Calculated properties

Calculations on a complex of a substitutional C impurity at the As site and a vacant As site ($\mathrm{C_{As}}$–$\mathrm{Va_{As}}$) in zinc-blende GaAs (charge -1, spin 1/2, about C1 symmetry, nucleus: Ga with 4 As at 2.45 to 2.46 Å, 4.14 Å from the atom with the most spin) with r2SCAN on HSE06 geometries (remark: this charge is never the stable one; the isotropic part lacks core polarization; in a test radical the isotropic part was over 25% off the all-electron value) yield an A$_{iso}$(⁶⁹Ga) of 149 MHz and an anisotropic part (A∥ − a$_{iso}$)/2 of the ⁶⁹Ga hyperfine interaction of 6.47 MHz.
With HSE06 + one-dimensional multiphonon theory, we obtain for a substitutional Mn impurity at the Ti site ($\mathrm{Mn_{Ti}}$) in rutile (TiO$_2$) (total spin moment of 4 μB in the -1 charge state and 5 μB in the -2 charge state) (remark: the carrier changes its orbital on the way; depends on the cell's size; the host also self-traps holes; from an extrapolated curve; other routes probably dominate; such values missed their lab check badly, and real capture can be far faster) a hole capture cross section by direct multiphonon emission at 300 K for the defect in charge state -2 of 1.4e-22 cm², a hole capture cross section by direct multiphonon emission at 150 K for the defect in charge state -2 of 4.9e-23 cm², a hole capture cross section by direct multiphonon emission at 450 K for the defect in charge state -2 of 3.8e-22 cm², a C$_p$ (300 K, direct multiphonon capture, defect charge q = -2 before capture) of 1e-15 cm³/s and an apparent activation energy E$_σ$ for hole capture at charge -2, from the cross-section near 300 K of 0.06 eV.
Calculations on the reaction Ni(tmeda)Cl* + AlH(CH3)2Cl* → NiH(tmeda)Cl* + Al(CH3)2Cl* on Al-terminated NiAl(100) (tmeda: tetramethylethylenediamine) with harmonic transition-state theory on rev-vdW-DF2 (remark: this method missed its lab check on barriers; a bond is so stretched that an adsorbate may be little more than its pieces; the barrier may be far too high, as the path may not begin at the reactant's lowest pose; no saddle, as the path falls straight to the products) yield a log10 of the forward rate constant in s⁻¹ at 200 °C, per site at unit coverages of 7.2, a log10 of the forward rate constant in s⁻¹ at 300 °C, per site at unit coverages of 8.0 and a log10 of the forward rate constant in s⁻¹ at 400 °C, per site at unit coverages of 8.6.
With r2SCAN, we obtain for the recoil ejection of F from the surface of initially bare cubic TaN(100), then modified (N replaced by 3 F: 5.2 per nm²) (topmost F, bonded to 2 Ta atoms of the slab, initial velocity along the outward normal, 0.77 nm² supercell, T = 0 K) (remark: not checked against measurements) an energy to remove a neutral F atom to infinity without relaxation of 6.06 eV.
Calculations on the band of the symmetric Ru-O stretch of O bonded to Pt and Ru (one mode per cell) at the reacting site after the step RuO4 → RuO3* + O* on adsorbate-free Pt(111) (1.1 nm² per periodic cell) with r2SCAN+rVV10 (remark: not checked against measurements; the product may have lower forms) yield a surface-normal component of the infrared intensity per cell of 3.7 km/mol.
Calculations on an N atom (in C8H24N4Ta; bonded to 2 C and Ta; accepting an H bond from N; one of 4 alike) of the adsorbed product of the step N-H* + Ta(NMe2)5 → N-Ta(NMe2)4* + HNMe2 on TiN(111), with a full layer of NH in the places of the next N (coverage 1.08 per nm²) with r2SCAN ΔSCF on r2SCAN+rVV10 geometries (remark: not checked against measurements; an idealized termination; the product may have lower forms; the hole is probably overscreened in this small cell) yield a core-level N 1s binding-energy shift (relative to N bonded to 2 C and Ta in gaseous Ta(NMe2)5, a mean over 5 such atoms, after adding the adsorbate-free surface's work function) of -2.11 eV and a final-state (screening) part of the N 1s shift (relative to N bonded to 2 C and Ta in gaseous Ta(NMe2)5, a mean over 5 such atoms, after adding the adsorbate-free surface's work function) of -1.44 eV.
Calculations on a C atom (bonded to H, 2 C and Ru; one of 10 alike) of intact adsorbed RuCp2 on amorphous HfO$_2$ surface with F at an areal density of 6.7 atoms/nm² (coverage = 0.84/nm2) with r2SCAN on r2SCAN+rVV10 geometries (remark: one small patch, and a learned potential made the glass; the surface is metastable, as it has a lower form) yield an initial-state Bader charge of C (no core hole) of -0.15 e, a QTAIM charge of C in the presence of the core hole, including the hole's charge of -1.20 e, an adsorbate Bader electron gain in the core-hole state (overstates charge transfer) of 0.09 and a range of initial-state C 1s core-level shifts among like atoms (max − min) of 0.19 eV.
With PBEsol on rescaled r2SCAN geometries, we obtain for S trapped at a vacancy of N in MoN (Pnma) (S next to 6 Mo and 6 N) (remark: not checked against measurements; the small cell strains the interstitial, raising its energy) a binding energy E$_b$ between the vacancy and the S interstitial (zero-point vibrations omitted, positive if binding is favourable) of 4.12 eV and a trapping energy of interstitial sulfur at the vacancy (positive if trapping is favourable, including r2SCAN zero-point energy) of 4.12 eV.
With HISS + transition-state theory with r2SCAN prefactors, we obtain for interstitial H in amorphous Ga-Zn oxide (Ga:Zn = 5:1) (174-atom sample no. 2) (remark: a learned potential made the glass; the activation energy is too high, to judge by measurements) a log10 D$_{eff}$ [cm²/s] (T = 100 °C, E$_F$ = CBM, trapping at q = -1) of -24.2, a log10 D$_{eff}$ [cm²/s] (T = 200 °C, E$_F$ = CBM, trapping at q = -1) of -19.4, a log10 D$_{eff}$ [cm²/s] (T = 300 °C, E$_F$ = CBM, trapping at q = -1) of -16.3 and a log10 D$_{eff}$ [cm²/s] (T = 400 °C, E$_F$ = CBM, trapping at q = -1) of -14.1.
Calculations on an O atom (neighbours Ga at 1.90 Å (which has 3 O), In at 2.15 Å (6 O), In at 2.20 Å (5 O); 3.25 Å from the defect) at an O vacancy (charge 0; the missing O was bonded to 2 Ga and 1 Zn; nearest metals Ga at 1.6 Å, Ga at 1.7 Å, Zn at 2.7 Å, Ga at 3.4 Å and Zn at 3.5 Å) in amorphous indium gallium zinc oxide with an atomic ratio of In:Ga:Zn = 2:3:1 (1 eV line broadening, absolute energy scale set by the measured peak of ZnO) with r2SCAN with a full core hole (remark: not checked against measurements; a learned potential made the glass) yield a σ$_{peak}$ (O K-edge absorption, 1st of 3 peaks) of 0.95 Mb, a σ$_{abs}$ at O K-edge peak 2 of 3 of 1.05 Mb and an O K-edge NEXAFS cross section at the 3rd of 3 maxima of 0.42 Mb.
Calculations on the 8-formula-unit CaTiO$_3$ perovskite supercell with 2 Ba substituted for Ca and 2 Zr for Ti (one quasi-random realization, no residual stress) with HSE06 on r2SCAN+rVV10 geometries (remark: not checked against measurements; the perovskite cell's tilts and polarity may come from its cation order) yield a ΔE vs. 0.75 CaTiO$_3$ (perovskite) + 0.25 BaZrO$_3$ (perovskite) of 195.2 meV per formula unit.
With r2SCAN+rVV10, we obtain for initially bare diamond(100), with symmetric dimers (2×1), after adsorbing 15.8 HF per nm² (1.01 nm² slab cell) (remark: r2SCAN+rVV10's magnetism here may be an artefact; this method missed its lab check on level shifts) a modification-induced vacuum level shift, measured against the potential deep inside the slab of 0.13 eV.
With HSE06 + transition-state theory with a kT/h prefactor, we obtain for a Ge dangling bond bonded to two Si atoms and one Ge atom near the interface between SiO$_2$ and fully relaxed Si$_{0.5}$Ge$_{0.5}$(001) (0.9 Å into the Si0.5Ge0.5 from interface 1, total charge 0, reaction: Ge-H → H in one of that atom's back bonds) (remark: one path at one site in one model; the products have a lower arrangement; this method missed its lab check) a log10 of the reverse-reaction rate per second with zero-point vibrational energy correction, 125 °C of 10.0 and a log10 of the reverse-reaction rate per second with zero-point vibrational energy correction, 400 °C of 11.4.
Calculations on the gas-phase reaction Al(OH)Cl₂ + H₂O → Al(OH)₂Cl + HCl with r2SCAN-D4//ωB97X-D3(BJ) yield a ΔH$_{rxn}$ at 298 K of 17.7 kJ mol⁻¹.
With optB86b-vdW, we obtain for parallel-stacked bilayer CaI$_2$ sliding from AbC AbC to AbC BcA (stacking order: bottom → top, anions: uppercase) (remark: not checked against measurements) a unit-cell parameter frozen at the single-layer value of 4.447 Å.
Calculations on wurtzite AlN with Ga on 4.17% of the cation sites and Gd on 4.17% of the cation sites (stress-free, one quasi-random Al44Ga2Gd2N48 cell, uniform polarization reversal through the layered hexagonal structure) with PBEsol yield a spontaneous polarization P$_s$ (half the switched charge along c) of 130.5 μC/cm2.
Calculations on the ligand transfer F* + AlCl3 → Cl* + AlFCl2, which hands Cl to a top Al atom (originally bonded to 4 F and 2 O) on amorphous AlOF (1.39 nm² cell) with RPBE//r2SCAN+rVV10 (remark: not checked against measurements; one site of one small amorphous model; the starting site has a lower form) yield a binding energy of the reactant on the surface before reaction (negative if bound) of -0.49 eV, a ΔE$_{rxn}$ (separated reactants → separated products) of 0.22 eV, a final-state energy before desorption, relative to the separated reactants of -0.70 eV and a reaction energy of the product desorption step of 0.92 eV.
With HSE06-D3(BJ)//r2SCAN+rVV10, we obtain for the reaction O-GaEt2* + H2O2 → O-GaEt(OEt)* + H2O (oxidant's insertion; following O-H* + GaEt3 → O-GaEt2* + C2H6; the grafted Ga is bonded to one O and one OH of the surface) on α-cristobalite SiO$_2$(101) with a single-silanol surface concentration of 4.9 × 10¹⁴ cm⁻² (A$_{cell}$ = 1.63 nm²) (remark: not checked against measurements; a higher saddle may lie on the way; the saddle covers only a later part of the step) an E$_{TS}$ − E$_{IS}$ (activation barrier from the start of the path) of 0.79 eV, a relative energy of the TS (separated reactants = 0) of -3.66 eV and an effective activation barrier E$_{eff}$ (maximum height of any state above any preceding state, desorption included) of 0.85 eV.
Calculations on TaAl$_3$ (I4/mmm, #139) (D0₂₂, isotropic in-plane tension of (110), free to relax along the normal) with r2SCAN yield a length of the most stretched Ta–Al bond at 0% biaxial strain of 2.710 Å, a length of the most stretched Ta–Al bond at 0.8% biaxial strain of 2.732 Å, a length of the most stretched Ta–Al bond at 2% biaxial strain of 2.764 Å, a length of the most stretched Ta–Al bond at 4% biaxial strain of 2.819 Å, a length of the most stretched Ta–Al bond at 6% biaxial strain of 2.873 Å and a length of the most stretched Ta–Al bond at 8% biaxial strain of 2.927 Å.
Calculations on interstitial Se ($\mathrm{Se_{i}}$) in zinc-blende ZnSe (F$\bar{4}$3m, #216) (total spin moment of 1 μB in the +1 charge state and 0 μB in the 0 charge state) with HISS + one-dimensional multiphonon theory with HSE06 coupling (remark: from an extrapolated curve; such values missed their lab check badly, and real capture can be far faster) yield a hole capture cross section by direct multiphonon emission at 300 K for the defect in charge state 0 of 2.5e-16 cm².
With rev-vdW-DF2 on r2SCAN+rVV10 geometries, we obtain for lone Ca atom on a substrate-free pristine GaS single layer (remark: the same calculation in r2SCAN+rVV10 missed its lab check) an E$_{sheet}$ + E$_{free}$ atom − E$_{sheet}$+atom at the most stable site of 1.59 eV and an energy at the penetration transition state, referenced to the free atom of 0.88 eV.
With r2SCAN on r2SCAN+rVV10 geometries, we obtain for an O atom (bonded to C and Si; O-C 1.47 Å, O-Si 1.66 Å) of intact adsorbed Si(OEt)4 on adsorbate-free Al(111) (coverage = 0.91/nm2) an initial-state Bader charge of O (no core hole) of -1.44 e.
Calculations on a shorted capacitor of wurtzite Zn0.67Mg0.33O (0001) between Si-ended CoSi2(111) electrodes (8 cation planes thick, ordered alloy with zigzag chains of the rarer cation, fluorite-type CoSi2 strained to fit the film, single domain, at the interface that the polarization points away from) with r2SCAN+rVV10 (remark: not checked against measurements; an electrode reconstructed; an interface reacted) yield a density of atomic contacts across the interface between film-side Zn and electrode-side Si of 3.7 per nm², a shortest Zn(film)–Si(electrode) distance of 2.70 Å, an average Zn–Si contact length (Zn in the film, Si in the electrode) of 2.74 Å, a density of atomic contacts across the interface between film-side Mg and electrode-side Si of 2.4 per nm², a shortest Mg(film)–Si(electrode) distance of 2.74 Å and an average Mg–Si contact length (Mg in the film, Si in the electrode) of 2.86 Å.
With HSE06 on r2SCAN geometries, we obtain for an O atom (bonded to 4 Zn; 2.88 Å from the defect) at interstitial H (charge -1; as H on metal; nearest metals Zn at 1.7 Å, Zn at 1.7 Å, Ga at 2.9 Å, Zn at 3.2 Å and Zn at 3.2 Å) in a-Ga-Zn-O (cation ratio Ga:Zn = 1:5) (remark: such values missed their lab check; a learned potential made the glass; usually not the lowest form at this charge) a C_Q(¹⁷O) of -2.45 MHz.